Simulation summary

Formula  Symmetry  System  Method  Remark  Result
ε-FeSi-type NiSi  -  hafnium replacing nickel (Hf_{Ni}), 1 in every 16 substituted  r²SCAN+rVV10  -  substitution energy 0.9 eV
Zn₂RuTi₃(110) surface  P4/mmm  10.9 Å thick  HISS  -  calculated band gap 0.0 eV
NiMnSe₄  C2/m  -  r²SCAN+rVV10  -  calculated band gap 0.0 eV
AlNb₇B₆  P1̄  distant dopant pair  r2SCAN  -  density of states within about 0.4 eV of the Fermi level 0.246 states/eV per atom
Cr₄V₅  I4/mmm  -  PET-MAD-S 1.6 (machine-learned potential)  -  volume 12 Å³ per atom
ZrHf₅C₃N₃  Amm2  -  HSE06  -  density of states within about 0.4 eV of the Fermi level 0.180 states/eV per atom
Ga5AlPSb5  P1  neutral Li interstitial, 24-atom cell, from the pure elements  r2SCAN  doubtful  formation energy -0.2 eV
CaMgCu  P4/nmm  -  r2SCAN  -  density of states within about 0.4 eV of the Fermi level 0.551 states/eV per atom
MnGe₂Cl₆  C2/m  neutral interstitial hydrogen (Hᵢ), 27-atom supercell  PBEsol+DMFT  -  largest lasting moment of a d shell in the paramagnet 4.857 μB; largest instantaneous moment of a d shell 4.871 μB
L12 Pb₃U  -  neutral lead on the uranium site (Pb_{U}), 32-atom cell, U-rich growth conditions  SevenNet-l3i5 (machine-learned potential)  not the ground state  formation energy 0.0 eV
HfTa2Si2  P4/mbm  -  PBEsol  -  formation energy -0.7 eV per atom
BiScCa₂O₆(010) surface  P2₁/c  8.6 Å thick  HSE06  -  calculated band gap 2.7 eV
alpha-cristobalite SiO2  P41212  neutral Si interstitial, 24-atom cell  LAK  -  median energy of the optical transitions 12.24 eV
NiAg₂Sr₂O₂Se₂  I4/mmm  -  PBEsol  -  density of states within about 0.2 eV of the Fermi level 0.497 states/eV per atom; spin polarisation near the Fermi level -55.44 %; shear modulus (Hill average) 33.83 GPa; Young's modulus (Hill average) 88.20 GPa; elastic constant C11 127.7 GPa; elastic constant C12 91.48 GPa
GaCoMn₂  F4̄3m  magnesium replacing gallium (Mg_{Ga}), 1 in every 8 substituted  MACE-MPA-0 (machine-learned potential)  -  substitution energy 1.4 eV
Y₅LaAs₆(010) surface  C2/m  6.2 Å thick  r²SCAN+SOC  -  density of states within about 0.2 eV of the Fermi level 0.412 states/eV per atom